{"formula": "Pb2Mg6Se4Te3S", "sg": "Fmm2", "case": "-2% biaxial strain in the (001) plane", "xc": "PBEsol", "remark": "doubtful", "harmonic mean of the directional hole effective masses [m0]": 1.901}
{"formula": "MgAl2O4", "sg": "R3m", "case": "-2.4% uniaxial strain along [11-20]", "xc": "HSE06", "remark": "doubtful", "harmonic mean of the directional hole effective masses [m0]": 1.814}
{"formula": "InAl5P2As4", "sg": "P3m1, #156", "case": "at 0.5 GPa", "xc": "LDA", "harmonic mean of the directional hole effective masses [m0]": 0.266}
{"formula": "Cd2Mg4Se3S3", "sg": "P1, #1", "xc": "PBEsol", "harmonic mean of the directional hole effective masses [m0]": 0.556}